1. Al8CuTi3 (P4/mmm), H_i center: DFT (r2SCAN) binding energy of a single interstitial H atom -0.56 eV, change in cell volume induced by one extra hydrogen atom 2.3 Å³, net cell magnetic moment change ΔM for one added H atom 0.00 μ_B
2. Mg2O4Pt (Imma): DFT (r2SCAN) theoretical density 6.60 g/cm³, energy relative to the most stable decomposition products 11 meV per atom, cohesive energy per atom 4.92 eV atom⁻¹
3. GaP, doped with 10^17 cm⁻³ Be, grown at 720 °C with anion share 0.3 and 10^−1 bar of hydrogen, annealed at 550 °C: VASP (PBEsol with hybrid band edges) (remark: an upper limit) log₁₀(compensating charge density/cm⁻³) 12
4. STeY (Cmce): DFT (r2SCAN) average volume per atom 27.2 Å³ per atom